PBEsol+D3(BJ) predicts that CdInGaS4 (cadmium indium gallium sulfide) in P222 has a wavenumber of the lowest-lying optical phonon at the Brillouin zone centre (negative if imaginary) of 57.91 1/cm. PBE predicts that spinel CdIn2Se4 in Fd-3m has a V/N of 28 Å³/atom.